DFT results

At the r2SCAN+rVV10 level, Li2Bi4Se7 (space group P-3m1) shows a cell volume per atom of 27 Å³ per atom.
According to r2SCAN, the (110) facet of Co3MnO8 (space group Cmmm) has a surface energy σ of 1.4 J/m^2.
At the r2SCAN level, the (21-30) surface of wurtzite CdTe (space group P63mc) shows a surface energy σ of 0.2 J/m^2.
At the PBEsol level, NbNiC (space group P4/nmm) shows a bulk modulus of 247 GPa.
According to r2SCAN, TiMoPt2 (space group Pmmn) has a theoretical E_g of 0.0 eV.
According to r2SCAN, ScRhP (space group Pnma) has a D_calc of 6.56 g/cm³, a decomposition energy (negative if stable) of -70 meV atom⁻¹, a cohesive energy per atom of 5.68 eV per atom and a DOS at E_F of 0.64 per eV per atom.
At the r2SCAN level, TaOsB (space group Pmma) shows a D_calc of 17.25 g/cm³, a decomposition energy (negative if stable) of 9 meV atom⁻¹, a cohesive energy per atom of 8.02 eV per atom and a DOS at E_F of 0.45 per eV per atom.
At the r2SCAN level, the (01-15) facet of Zr2Nb4Fe7 (space group R-3m) shows a surface energy σ of 2.6 J/m^2.
According to r2SCAN+DMFT at 600 K with J = 0.73 eV and a fixed double counting, La2Mn4GeSiC2 (space group Amm2) (j: 0.73, double counting: fixed, bands: r2scan, kelvin: 600) has a magnetic-ion contribution to the states at the poorer edge of the DMFT gap (0 if there is no gap or a wide band sets it) of 0.00 %.
At the the free ion's multiplets level, samarium(II) sulfide (space group Fm-3m) shows an effective magnetic moment of the free f ion at room temperature of 1.6 Bohr magnetons.
According to r2SCAN, the (01-13) facet of Cs3AgI2 (space group P-3m1) has an electron work function of 2.3 eV.
At the the RPA on the spins' coupling (on r2SCAN+U's orbitals) level, AgMn2AlTe4 (space group C2) shows a RPA energy gain of ferromagnetic over antiparallel alignment of -267 meV per magnetic atom.
At the r2SCAN level, Pt4Ga7 (space group Fd-3m) shows an E_f of -0.5 eV per atom.
At the r2SCAN level, zinc silicon diphosphide (space group P-4m2) shows a D_calc of 3.42 g/cm³, a decomposition energy (negative if stable) of 48 meV atom⁻¹ and a cohesive energy per atom of 3.59 eV per atom. In experiments on ZnSiP2 (I-42d), the density is 3.39 g/cm³ (X-ray).
According to r2SCAN, AlVN2 (space group P63/mmc) has a magnetic moment of 0.0 μB per atom.
According to r2SCAN+U, CaYNiF7 (space group P21) has an E_f of -3.7 eV per atom.
According to r2SCAN, V2ZnSi3 (space group C2) has a cell volume per atom of 13 Å³ per atom.
At the r2SCAN+rVV10 level, Mn3AlAs3 (space group Pnma) shows a cell volume per atom of 18 Å³ per atom.
According to r2SCAN, LaRhB (space group C2/m) has a cell volume per atom of 18 Å³ per atom.
At the r2SCAN+rVV10 level, YBiSnO6 (space group P-1) shows a D_calc of 7.46 g/cm³, a decomposition energy (negative if stable) of 30 meV atom⁻¹ and a cohesive energy per atom of 5.20 eV per atom.
At the r2SCAN level, HfCuAg2 (space group Fm-3m) shows an E_f of 0.1 eV per atom.
At the r2SCAN level, CoInO3 (space group Cmcm) shows a bulk modulus of 178 GPa.
According to r2SCAN+rVV10, Mn7As3 (space group Cmcm) has an E_f of -0.3 eV per atom.
According to HSE06, Al2As3F15 (space group P31m) has a theoretical E_g of 7.1 eV.